compound  system  method  remark  result
Al adatom on single-layer 1T-PtSe$_2$  -  r2SCAN+rVV10  may depend on the cell and k-mesh  d$_{min}$(adatom–Se) at the saddle point of the lowest-energy hopping path 2.66 angstrom; height h at the TS of the most favorable hop, above the top atom of the clean surface 1.90 angstrom; Bader charge at the saddle point of the lowest-barrier hop 0.82 e; abs(m$_s$) of the adatom from Hirshfeld partitioning, saddle point of the lowest-barrier hop 0.11 μB
SiMe3(NMe2) adsorbed on fluorinated monoclinic ZrO2(001), with 7.5 bridging F per nm²  associative (non-dissociative) adsorption at 0.93 nm⁻²  r2SCAN+rVV10  -  length of the shortest adsorbate-to-surface N-Zr bond 2.54 angstrom; largest change in d(Si–N) from the free to the adsorbed molecule 0.097 angstrom; largest change in d(C–N) from the free to the adsorbed molecule 0.040 angstrom; largest change in d(Si–C) from the free to the adsorbed molecule -0.013 angstrom
amorphous phase of InGaZnO$_4$  reaction In-O + H2S → In-SH + H-O of one molecule with one In-O bond, one typical site with d(In–O) = 2.19 Å, CN(attacked In) = 6 O, CN(leaving O) = 4 In, ∠In–O–In = 108°, 112° and 139° to this bond  PBE0-D3(BJ) on r2SCAN+rVV10 geometries  the same calculation in r2SCAN+rVV10 missed its lab check on reaction energies; a learned potential made the glass; other bonds change too; the search is unsure in glasses with a metal; the attacked bond doesn't fully break  ΔE$_r$ with respect to the isolated gas molecule and the empty glass host (exothermic if < 0) 1.89 eV
SiO$_2$(101) (α-cristobalite, 4.9 single silanols/nm²)  reaction O-H* + POCl3 → O-POCl2* + HCl (first ligand exchange), computational cell spanning 1.63 nm^2  HSE06-D3(BJ)//r2SCAN+rVV10  r2SCAN+rVV10 missed its lab check on barriers  E$_{act}$ (adsorbed reactants → TS) 1.61 eV; ΔE$_{TS}$ (vs. separated reactants) 0.86 eV; transition-state energy relative to the adsorbed products 2.21 eV
O$_2$ adsorbed on the Pt(111)(2×2)-O surface with O in fcc hollows at 1/4 ML  associative (non-dissociative) adsorption at 0.94 nm⁻²  RPBE  -  length of the shortest adsorbate-to-surface O-Pt bond 2.15 angstrom
amorphous HfO$_2$ surface with 6.7 OH groups per square nanometer  reaction O-AlMeCl* + H2O → O-AlCl(OH)* + CH4 (co-reactant's ligand exchange; following O-H* + AlMe2Cl → O-AlMeCl* + CH4; the grafted Al is bonded to one O and one OH of the surface), computational cell spanning 1.19 nm^2  HSE06-D3(BJ)//r2SCAN+rVV10  one patch of a glass that a learned potential made  slab LUMO energy relative to vacuum after the reaction step (any gaseous product removed) -1.48 eV
amorphous InGaZnO_x (In/Ga/Zn molar ratio 5/1/6)  O atom (of a hydroxyl; neighbours In at 2.09 Å (which has 6 O), Zn at 2.12 Å (4 O), In at 2.34 Å (5 O); H at 0.975 Å; 0.98 Å from the defect) at interstitial H (charge -1; as a hydroxyl; nearest metals Zn at 2.4 Å, In at 2.4 Å, Zn at 2.4 Å, In at 2.5 Å and Zn at 2.9 Å)  LAK on r2SCAN geometries  such values missed their lab check; a learned potential made the glass; the structure isn't a minimum in HSE06; it may ionize in a larger cell; metals trap two of the electrons, and in HSE06 such forms are almost never as stable as charge +1  ¹⁷O quadrupolar coupling constant C_Q -5.85 MHz; quadrupolar asymmetry parameter η$_Q$ 0.41
dissociation of adsorbed SiH$_4$ into adsorbed SiH$_3$ and H on O-precovered Ru(10$\bar{1}$5) (8.9 O atoms per nm²)  periodic surface cell of 1.35 square nanometres  r2SCAN+rVV10//rev-vdW-DF2  the same calculation in rev-vdW-DF2 missed its lab check on clean surfaces' barriers; the layer rearranges into a higher form than its reference, and a lower one may exist; the search may have missed a lower arrangement of the layer; the saddle is mainly another motion than the bond's breaking  reverse activation barrier from the separately adsorbed products 1.20 eV; E$_{TS}$ relative to the gas-phase reactant -1.28 eV